Computed values

## cinnabar-type CdTe (P3121), Bi substituting for Cd, 1 in 12
DFT-HSE06 results
computed gap between filled and empty levels: 0.000 eV

## Ac2ZnMnO6 (C2/m), neutral F interstitial, 30-atom cell
DFT-HSE06 results
computed gap between filled and empty levels: 1.962 eV
net spin moment of the cell: 8 μB
largest spin moment on one atom: 2.727 μB

## Zn2HgBe3Te6 (P3m1), neutral missing Te atom (next to 3 Be and 1 Hg), 36-atom cell
DFT-r2SCAN results
remark: doubtful: a label or description may not fit the structure that was computed
computed gap between filled and empty levels: 0.000 eV

## HfZr2SnSe8 (P-3m1), Pb substituting for Sn, 1 in 4
rVV10 results
computed gap between filled and empty levels: 0.000 eV

## Pb8S5SeTe2 (P2/m), neutral missing S atom (site 3 of 3), 32-atom cell
DFT (LDA) results
computed gap between filled and empty levels: 0.000 eV

## Bi2SSe2 (C2/m), Ge dopant on a Bi site, 1 in 14
DFT-HSE06 results
computed gap between filled and empty levels: 0.418 eV
net spin moment of the cell: 1 μB
largest spin moment on one atom: 0.173 μB

## Ge7C (Imm2), neutral missing Ge atom (site 1 of 7), 32-atom cell
DFT-r2SCAN results
computed gap between filled and empty levels: 0.000 eV

## Hg6S2Se3Te (P-4m2)
PBE0 results
computed gap between filled and empty levels: 0.042 eV